Simulation summary

| formula | symmetry | case | functional | remark | result |
|---|---|---|---|---|---|
| Li$_{3}$MgAl$_{4}$ | P$\bar{4}$m2, No. 115 | - | PET-OMAD-S (machine-learned potential) | - | C$_{44}$ 25.25 GPa; ν (Hill average) 0.328; polycrystalline longitudinal sound velocity 6.062 km/s; transverse elastic wave velocity in the polycrystal 3.067 km/s; Debye characteristic temperature from elastic data 400.5 K |
| Y$_{3}$InAlN$_{5}$ | R3m, No. 160 | - | PET-OMat-S (machine-learned potential) | - | C$_{44}$ 77.09 GPa; ν (Hill average) 0.306; polycrystalline longitudinal sound velocity 6.531 km/s; transverse elastic wave velocity in the polycrystal 3.452 km/s; Debye characteristic temperature from elastic data 487.2 K |
| Co8Ru | I4/mmm | - | MACE-MPA-0 (machine-learned potential) | - | C$_{44}$ 141.6 GPa; ν (Hill average) 0.276; polycrystalline longitudinal sound velocity 6.062 km/s; transverse elastic wave velocity in the polycrystal 3.374 km/s; Debye characteristic temperature from elastic data 498.4 K |
| TaNb$_{7}$ | I4/mmm, No. 139 | - | GFN1-xTB (tight binding) | - | C$_{44}$ 48.16 GPa; ν (Hill average) 0.333; polycrystalline longitudinal sound velocity 4.275 km/s; transverse elastic wave velocity in the polycrystal 2.138 km/s; Debye characteristic temperature from elastic data 268.7 K |
| RhPt$_{6}$Ag$_{3}$ | P3m1, No. 156 | - | MACE-MPA-0 (machine-learned potential) | - | C$_{44}$ 23.45 GPa; ν (Hill average) 0.382; polycrystalline longitudinal sound velocity 3.785 km/s; transverse elastic wave velocity in the polycrystal 1.652 km/s; Debye characteristic temperature from elastic data 219.8 K |
| LuAgO2 | P63/mmc | - | PET-MAD-S 1.6 (machine-learned potential) | - | C$_{44}$ 8.61 GPa; ν (Hill average) 0.375 |
| In$_{2}$Al$_{4}$As$_{3}$Bi$_{3}$ | P3m1, No. 156 | - | PET-OMAD-S+D3(BJ) (machine-learned potential) | - | C$_{44}$ 20.05 GPa; ν (Hill average) 0.319; polycrystalline longitudinal sound velocity 3.701 km/s; transverse elastic wave velocity in the polycrystal 1.908 km/s; Debye characteristic temperature from elastic data 209.6 K |
| TaCrW$_{2}$C$_{3}$ | R3m, No. 160 | - | PET-OMat-S (machine-learned potential) | - | C$_{44}$ 91.65 GPa; ν (Hill average) 0.333; polycrystalline longitudinal sound velocity 5.714 km/s; transverse elastic wave velocity in the polycrystal 2.861 km/s; Debye characteristic temperature from elastic data 428.4 K |
| CaLa$_{5}$S$_{8}$ | I$\bar{4}$, No. 82 | - | PET-OMat-S (machine-learned potential) | - | C$_{44}$ 26.50 GPa; ν (Hill average) 0.296; polycrystalline longitudinal sound velocity 4.695 km/s; transverse elastic wave velocity in the polycrystal 2.526 km/s; Debye characteristic temperature from elastic data 292.3 K |
| TaPt6Sn | P4/mmm | - | PET-OMat-S (machine-learned potential) | - | C$_{44}$ 51.01 GPa; ν (Hill average) 0.367; polycrystalline longitudinal sound velocity 3.935 km/s; transverse elastic wave velocity in the polycrystal 1.806 km/s; Debye characteristic temperature from elastic data 238.5 K |
| ZrScTi$_{2}$Ni$_{8}$Ga$_{4}$ | I4/mmm, No. 139 | - | PET-OMat-S (machine-learned potential) | - | C$_{44}$ 64.45 GPa; ν (Hill average) 0.365; polycrystalline longitudinal sound velocity 5.285 km/s; transverse elastic wave velocity in the polycrystal 2.439 km/s; Debye characteristic temperature from elastic data 344.6 K |
| Mn$_{5}$Ni | P$\bar{6}$2m, No. 189 | - | PET-OMat-S (machine-learned potential) | - | C$_{44}$ 80.88 GPa; ν (Hill average) 0.250; polycrystalline longitudinal sound velocity 5.832 km/s; transverse elastic wave velocity in the polycrystal 3.365 km/s; Debye characteristic temperature from elastic data 504.7 K |
| LiAlC | P6$_{3}$/mmc, No. 194 | - | PET-OMAD-S (machine-learned potential) | - | C$_{44}$ 41.18 GPa; ν (Hill average) 0.237; polycrystalline longitudinal sound velocity 7.970 km/s; transverse elastic wave velocity in the polycrystal 4.676 km/s; Debye characteristic temperature from elastic data 678.0 K |
| MgCd$_{2}$Zn$_{3}$S$_{6}$ | P3m1, No. 156 | P3m1 ordering, 21% unlike pairs | PET-MAD-S 1.6+D3(BJ) (machine-learned potential) | - | C$_{44}$ 17.77 GPa; highest Γ-point phonon frequency of the simulation cell 415.6 cm-1; relative energy vs. the P3m1 ordering with 14% heteroatomic pairs 1.476 meV atom⁻¹; ν (Hill average) 0.350; polycrystalline longitudinal sound velocity 4.893 km/s; transverse elastic wave velocity in the polycrystal 2.353 km/s |
| Pt$_{4}$AuCu$_{5}$ | P4/mmm, No. 123 | - | PET-OMat-S (machine-learned potential) | - | C$_{44}$ 77.54 GPa; ν (Hill average) 0.365; polycrystalline longitudinal sound velocity 3.999 km/s; transverse elastic wave velocity in the polycrystal 1.843 km/s; Debye characteristic temperature from elastic data 256.5 K |
| In$_{4}$AlAsSb$_{4}$ | R3m, No. 160 | - | PET-OMat-S (machine-learned potential) | - | C$_{44}$ 17.19 GPa; ν (Hill average) 0.291; estimated Vickers hardness (empirical correlation) 2.921 GPa; polycrystalline longitudinal sound velocity 3.571 km/s; transverse elastic wave velocity in the polycrystal 1.938 km/s; Debye characteristic temperature from elastic data 199.1 K |
| Be$_{3}$Hg$_{2}$S$_{3}$Te$_{2}$ | I$\bar{4}$m2, No. 119 | - | PET-MAD-S 1.6 (machine-learned potential) | - | C$_{44}$ 32.93 GPa; ν (Hill average) 0.311; polycrystalline longitudinal sound velocity 4.102 km/s; transverse elastic wave velocity in the polycrystal 2.146 km/s; Debye characteristic temperature from elastic data 256.1 K |
| Ga$_{4}$GeSb$_{2}$Se | I$\bar{4}$2m, No. 121 | - | PBEsol | - | C$_{44}$ 38.53 GPa; ν (Hill average) 0.259; polycrystalline longitudinal sound velocity 4.188 km/s; transverse elastic wave velocity in the polycrystal 2.388 km/s; Debye characteristic temperature from elastic data 266.4 K |
| TiBi2ScO6 | R3 | on the lattice of TiBi2FeO6 | MACE-MPA-0 (machine-learned potential) | - | C$_{44}$ 41.26 GPa; ν (Hill average) 0.308; polycrystalline longitudinal sound velocity 4.601 km/s; transverse elastic wave velocity in the polycrystal 2.423 km/s; Debye characteristic temperature from elastic data 340.9 K |
| FeMn$_{2}$TiO$_{6}$ | R3, No. 146 | - | PBEsol | doubtful: differences from other cells or methods may come from unequal k-meshes, smearings or other settings | C$_{44}$ 52.54 GPa |
| Cd4Zn2Se5Te | P3m1 | - | PET-MAD-S 1.6 (machine-learned potential) | - | C$_{44}$ 14.99 GPa; ν (Hill average) 0.338; polycrystalline longitudinal sound velocity 3.618 km/s; transverse elastic wave velocity in the polycrystal 1.791 km/s; Debye characteristic temperature from elastic data 197.7 K |
| Hf$_{5}$Ga$_{4}$ | P6$_{3}$/mcm, No. 193 | - | MACE-MPA-0 (machine-learned potential) | - | C$_{44}$ 51.37 GPa; ν (Hill average) 0.277; polycrystalline longitudinal sound velocity 4.043 km/s; transverse elastic wave velocity in the polycrystal 2.246 km/s; Debye characteristic temperature from elastic data 280.3 K |
| Sr2IrCoSi2 | P-4m2 | - | SevenNet-0 (machine-learned potential) | doubtful: it relaxed to a cell whose proportions differ from the given one's by over 8% | C$_{44}$ 20.19 GPa; ν (Hill average) 0.273; polycrystalline longitudinal sound velocity 3.434 km/s; transverse elastic wave velocity in the polycrystal 1.918 km/s; Debye characteristic temperature from elastic data 225.2 K |
| Zn2In2S2Se3 | P-3m1 | - | PET-MAD-S 1.6+D3(BJ) (machine-learned potential) | - | C$_{44}$ 9.82 GPa; ν (Hill average) 0.330 |